DFT results

Crystal & Symmetry & Functional & Mean electron mass [electron masses] \\
\hline
Zn$_2$Mg$_3$O$_5$ & C2/m & PBE+D4 & 0.27 \\